First-principles data

HP-clinoenstatite MgO3Si, point defect In_{Mg} (site 1 of 2), 1 out of 12 by DFT-PBEsol → substitutional energy 5.56 eV
Ge2Zr3 (P4/mbm, #127), point defect Hf_{Zr} (4-fold site), 1 out of 18 by hybrid DFT (HSE06) → substitutional energy 0.17 eV
Ti3Mo3PtAl (R3), Ga substituting for Al, 1 in 4 by DFT-PBEsol → substitutional energy -0.13 eV
HfIrAl5 (P4/mmm), Ti substituting for Hf, 1 in 4 by SG4 → substitutional energy 0.18 eV
Nb3V2C2N3 (P3m1), Ta substituting for Nb (site 1 of 3), 1 in 12 by DFT-PBEsol → substitutional energy -0.06 eV
Ag3PSe4 (Pmn21, #31), point defect Ge_{Ag} (site 2 of 2), 1 out of 12 by SCAN+rVV10 (remark: doubtful: it includes the strain energy of another functional's geometry) → substitutional energy 1.06 eV
Ge3SbTe5Tl (Cm, #8), point defect Bi_{Te} (site 3 of 5), 1 out of 15 by r²SCAN+SOC (remark: doubtful: it includes the strain energy of another functional's geometry) → substitutional energy 0.93 eV
Ag3Zn2Al6 (R-3m), Mg substituting for Zn, 1 in 8 by MACE-MPA-0 (machine-learned potential) → substitutional energy -0.04 eV
Ta3Mo2 (I4/mmm), V substituting for Mo, 1 in 10 by PET-OMat-S (machine-learned potential) → substitutional energy 0.48 eV
paolovite (Pd2Sn), point defect Pb_{Sn}, 1 out of 8 by SevenNet-l3i5 (machine-learned potential) → substitutional energy 0.80 eV
PdTa (P4/nmm, #129), point defect In_{Pd}, 1 out of 16 by DFT-PBEsol → substitutional energy 1.38 eV
chalcopyrite As2CdSi (I-42d, #122), point defect Ni_{Si}, 1 out of 10 by DFT (r2SCAN) → substitutional energy 1.65 eV
Pd3In (Pm-3m), Sb substituting for In, 1 in 8 by DFT (r2SCAN) → substitutional energy 0.06 eV
Ca2CuGa3Al4 (C222), In substituting for Ga (5-fold site), 1 in 9 by GAM → substitutional energy 0.94 eV
Al3Ge2Sc3Zn (P31m, #157), point defect Ga_{Ge}, 1 out of 6 by DFT-PBEsol → substitutional energy 0.33 eV
BiSiTe3, point defect Pb_{Bi} in a sheet, 1 out of 6 by DFT (r2SCAN) → substitutional energy 0.16 eV
CI12Zr6 (R-3, #148), point defect Te_{I} (3-fold site), 1 out of 24 by DFT (r2SCAN) → substitutional energy 0.40 eV
Ca2HfSb4Zr (P2/m, #10), point defect Se_{Sb} (next to 3 Ca, 1 Hf and 2 Zr), 1 out of 16 by DFT (r2SCAN) → substitutional energy -1.47 eV
AsCNbTi (P-3m1, #164), point defect B_{C} (next to 6 Nb), 1 out of 8 by OFR2 (remark: doubtful: it includes the strain energy of another functional's geometry) → substitutional energy 0.15 eV
LT-GePtTi, point defect Ir_{Ge}, 1 out of 8 by DFT (LDA) (remark: doubtful: it includes the strain energy of another functional's geometry) → substitutional energy 3.59 eV
Bi2S2Sb4Te7 (P3m1, #156), point defect Se_{Te} (site 5 of 7), 1 out of 21 by HSE06+D3(BJ) (remark: doubtful: the cells may differ in a second way, such as a distortion that only some of them made, so their differences needn't come from the stated change) → substitutional energy -0.23 eV
Mo3S5Se3Ti (Cm, #8), point defect Sb_{Se} (site 2 of 3), 1 out of 6 by rVV10 → substitutional energy 1.76 eV
Ga2In2S3Te3, point defect P_{S} (site 1 of 3) in a sheet, 1 out of 6 by r²SCAN+SOC (remark: doubtful: it includes the strain energy of another functional's geometry) → substitutional energy 1.64 eV
C40 CrSi2, point defect Cu_{Si}, 1 out of 18 by DFT (r2SCAN) → substitutional energy 0.93 eV
S3SeZr2 (C2/m, #12), point defect Te_{Se}, 1 out of 6 by HSE06+D3(BJ) → substitutional energy 0.89 eV
Sn5S6Se4 (Cm), Ga substituting for Sn (next to 6 S), 1 in 10 by r²SCAN+D3(BJ) → substitutional energy 0.88 eV
TaW2Mo5 (I4/mmm), Zr substituting for W, 1 in 8 by hybrid DFT (HSE06) → substitutional energy 0.15 eV
Cd3STe2 (P1, #1), point defect P_{Te} (site 1 of 4), 1 out of 8 by PBEsol+D3(BJ) (remark: doubtful: it includes the strain energy of another functional's geometry) → substitutional energy 0.96 eV
Cd7S2Se3Te2 (Cm, #8), point defect As_{Te} (site 2 of 2), 1 out of 6 by DFT (r2SCAN) → substitutional energy 1.33 eV
NaMgSb (P4/nmm), Ag substituting for Mg, 1 in 16 by DFT (LDA) (remark: doubtful: it includes the strain energy of another functional's geometry) → substitutional energy 0.93 eV
SiTa2 (I4/mcm, #140), point defect Rh_{Si}, 1 out of 8 by DFT (r2SCAN) → substitutional energy 0.70 eV
Ga5In2P7 (Cm, #8), point defect Cd_{In} (site 2 of 2), 1 out of 4 by SevenNet-l3i5 (machine-learned potential) → substitutional energy 0.52 eV